When nickel as an impurity at the Σ = 11 (113) symmetrical tilt boundary about [1-10] in b.c.c. molybdenum (solute in place of Mo, solute density per area 3.04 nm⁻²) is calculated with r²SCAN, the shortest Ni-Mo distance is 2.39 Å, the Bader charge of the Ni solute is -0.74 e and the expansion normal to the boundary, relative to the clean one is -0.22 Å.